Simulation summary

ordered AlSb₀.₁₂₅As₀.₈₇₅ (F-43m), point defect Bi(As), an ordered alloy, on the 4b site with 4 Al neighbours at a mean 2.48 Å
functional: DD-RSH-CAM
nearest-neighbour Bi–Al distance, charge state 0: 2.65 Å
Bi off-site displacement, q = 0: 0.00 Å